Simulation summary

According to r²SCAN+rVV10, SrAg [No. 62] has a magnetic moment of 0.00 μB per atom.
According to r²SCAN+rVV10, Cs2AuF [No. 11] has a magnetic moment of 0.00 μB per atom.
According to r²SCAN+rVV10, YCo2Si2 [I4/mmm] has a magnetic moment of 0.00 μB per atom.
According to r²SCAN+rVV10, CsBeBr3 [No. 194] has a magnetic moment of 0.00 μB per atom.